Computed values

With GGA-PBE, we obtain for ordered W0.5Mo0.5Si2 (Cmmm) a B_0 of 212 GPa. Calculations on phosphorus(III) iodide (R-3) with r2SCAN+D3(BJ) yield a B_0 of 8 GPa. Calculations on ordered Ta0.5Nb0.5 (Pm-3m) with GGA-PBEsol yield a B_0 of 194 GPa. Calculations on Zn3STe2 (I-4m2) with GGA-PBE yield a B_0 of 51 GPa. With PET-MAD-S 1.6 (machine-learned potential), we obtain for Au6AsPS6 (R3) a B_0 of 29 GPa. With r²SCAN, we obtain for Lu3AlO6 (R-3) a B_0 of 177 GPa. Calculations on YAl5N6 (C2/m) with MACE-MPA-0 (machine-learned potential) yield a B_0 of 221 GPa. With SevenNet-0 (machine-learned potential), we obtain for ordered Cd0.2Mg0.2Zn0.6O (Cm) a B_0 of 118 GPa. Calculations on Te5Se (C2) with MACE-MPA-0+D3(BJ) (machine-learned potential) (remark: doubtful) yield a B_0 of 47 GPa. Calculations on ordered Mg0.25Hg0.5Zn0.25S (Pmm2) with GGA-PBEsol yield a B_0 of 64 GPa. Calculations on Yb4S3O (Pm-3m) with GGA-PBE yield a B_0 of 68 GPa. Calculations on ordered Ba0.75Sr0.25F2 (Pm-3m) with GGA-PBEsol yield a B_0 of 65 GPa.